Simulation summary

According to r2SCAN, Y4PSe3 (Cmmm) has an intensity reflection coefficient at 450 nm of 14 %, an intensity reflection coefficient at 550 nm of 20 %, an intensity reflection coefficient at 633 nm of 50 % and an intensity reflection coefficient at 650 nm of 54 %.
According to r2SCAN, γ-Au5Zn8 (I-43m) has an intensity reflection coefficient at 450 nm of 69 %, an intensity reflection coefficient at 550 nm of 72 %, an intensity reflection coefficient at 633 nm of 71 % and an intensity reflection coefficient at 650 nm of 71 %.
According to r2SCAN, LaMgPd (Pnma) has an intensity reflection coefficient at 450 nm of 48 %, an intensity reflection coefficient at 550 nm of 55 %, an intensity reflection coefficient at 633 nm of 57 % and an intensity reflection coefficient at 650 nm of 58 %.
According to r2SCAN, Ca2Ag (Pnma) has an intensity reflection coefficient at 450 nm of 66 %, an intensity reflection coefficient at 550 nm of 72 %, an intensity reflection coefficient at 633 nm of 76 % and an intensity reflection coefficient at 650 nm of 76 %.
At the r2SCAN level, Y3Ir2Si2 (Cmcm) shows an intensity reflection coefficient at 450 nm of 45 %, an intensity reflection coefficient at 550 nm of 46 %, an intensity reflection coefficient at 633 nm of 50 % and an intensity reflection coefficient at 650 nm of 50 %.
According to r2SCAN, LaCo3Ni2 (P6/mmm) has an intensity reflection coefficient at 450 nm of 57 %, an intensity reflection coefficient at 550 nm of 56 %, an intensity reflection coefficient at 633 nm of 60 % and an intensity reflection coefficient at 650 nm of 60 %.
According to r2SCAN, ScNi6As4 (P-6m2) has an intensity reflection coefficient at 450 nm of 47 %, an intensity reflection coefficient at 550 nm of 46 %, an intensity reflection coefficient at 633 nm of 46 % and an intensity reflection coefficient at 650 nm of 47 %.
At the r2SCAN level, Sr2MgRh4Ga3 (P-4m2) shows an intensity reflection coefficient at 450 nm of 53 %, an intensity reflection coefficient at 550 nm of 58 %, an intensity reflection coefficient at 633 nm of 59 % and an intensity reflection coefficient at 650 nm of 60 %.
At the r2SCAN level, YMgFe4 (F-43m) shows an intensity reflection coefficient at 450 nm of 53 %, an intensity reflection coefficient at 550 nm of 55 %, an intensity reflection coefficient at 633 nm of 57 % and an intensity reflection coefficient at 650 nm of 57 %.
At the r2SCAN+rVV10 level, C16H6CuN8 (P-1) shows an intensity reflection coefficient at 450 nm of 9 %, an intensity reflection coefficient at 550 nm of 10 %, an intensity reflection coefficient at 633 nm of 11 % and an intensity reflection coefficient at 650 nm of 11 %.
At the r2SCAN level, WRhPt2 (Pmmn) shows an intensity reflection coefficient at 450 nm of 65 %, an intensity reflection coefficient at 550 nm of 64 %, an intensity reflection coefficient at 633 nm of 62 % and an intensity reflection coefficient at 650 nm of 61 %.
At the r2SCAN level, Mg8Rh2Zn (C2/m) shows an intensity reflection coefficient at 450 nm of 65 %, an intensity reflection coefficient at 550 nm of 67 %, an intensity reflection coefficient at 633 nm of 65 % and an intensity reflection coefficient at 650 nm of 64 %.
According to r2SCAN, NbRuPd (C2/m) has an intensity reflection coefficient at 450 nm of 59 %, an intensity reflection coefficient at 550 nm of 60 %, an intensity reflection coefficient at 633 nm of 62 % and an intensity reflection coefficient at 650 nm of 62 %.
According to r2SCAN, Ag4AuAl (Cmmm) has an intensity reflection coefficient at 450 nm of 61 %, an intensity reflection coefficient at 550 nm of 81 %, an intensity reflection coefficient at 633 nm of 87 % and an intensity reflection coefficient at 650 nm of 88 %.
At the r2SCAN level, Sr4Pd5ZnP6 (Immm) shows an intensity reflection coefficient at 450 nm of 39 %, an intensity reflection coefficient at 550 nm of 38 %, an intensity reflection coefficient at 633 nm of 40 % and an intensity reflection coefficient at 650 nm of 40 %.
At the r2SCAN level, YSc2Al (Immm) shows an intensity reflection coefficient at 450 nm of 52 %, an intensity reflection coefficient at 550 nm of 54 %, an intensity reflection coefficient at 633 nm of 54 % and an intensity reflection coefficient at 650 nm of 54 %.